First-principles data

Crystal & Space group & Functional & per-atom electron population of the occupied N(2p) states & Mean energy of the filled nitrogen 2p states measured from the valence band edge [eV] & per-atom electron population of the occupied H(1s) states & Mean energy of the filled hydrogen 1s states measured from the valence band edge [eV] & per-atom electron population of the occupied Cd(4d) states & Mean energy of the filled cadmium 4d states measured from the valence band edge [eV] \\
\hline
C$_{10}$H$_{8}$Br$_{2}$CdN$_{2}$ & C2/c & r²SCAN+rVV10 & 3.6 & -4.14 & 0.7 & -5.75 & 10 & -6.49 \\